{"formula": "Ni3S4", "sg": "Fd-3m", "experiment": "density = 4.7 g/cm³", "xc": "r²SCAN+rVV10", "density [g cm⁻³]": 4.90, "formation energy with respect to competing phases [meV atom⁻¹]": -19, "crystal binding energy relative to isolated atoms [eV/atom]": 4.37, "DOS(EF) [per eV per atom]": 0.41}
{"formula": "Pt2BiSb", "sg": "P-6m2", "xc": "r²SCAN+rVV10", "density [g cm⁻³]": 13.79, "formation energy with respect to competing phases [meV atom⁻¹]": 23, "crystal binding energy relative to isolated atoms [eV/atom]": 4.73, "DOS(EF) [per eV per atom]": 0.46}